Crystal; Space group; Functional; Lowest optical phonon at the zone centre (negative if imaginary) [cm⁻¹]
BaSrCa2Bi2O; I4mm, tetragonal; BLYP; 48.84